Calculated properties

ScAl7N8 (scandium aluminum nitride) (Cm, no. 8), Zr replacing Sc (Zr(Sc)), an ordered alloy by HSE → nearest-neighbour distance dNN of Zr (neighbour: N), charge +1 2.01 Å, distance of the Zr atom from the lattice site, charge +1 0.02 Å, nearest-neighbour distance dNN of Zr (neighbour: N), charge 0 2.02 Å, distance of the Zr atom from the lattice site, charge 0 0.18 Å
Ta3N5 (tantalum nitride) (Cmcm, no. 63), Zr replacing Ta (Zr(Ta)), on the 4c site with 6 N neighbours at a mean 2.08 Å by r²SCAN → nearest-neighbour distance dNN of Zr (neighbour: N), charge +3 2.10 Å, distance of the Zr atom from the lattice site, charge +3 0.15 Å